crystal; case; method; remark; formation energy (charge +1) [eV]; formation energy (charge 0) [eV]; formation energy (charge -1) [eV]
interstitial F near the interface of amorphous Al2O3 on amorphous InGaZn4O7; 0.1 Å into the amorphous Al2O3 from interface 1, bonded to 1 Al + 1 Zn at charge +1, bonded to 2 Al at charge -1, Fermi level at the VBM of amorphous InGaZn4O7, against F2 molecules; HISS; "one site in one model; includes a wider rearrangement of the stack; the defect moves or rebonds away from this site; not converged with the cell's size; not checked against measurements"; -2.48; -1.02; 0.03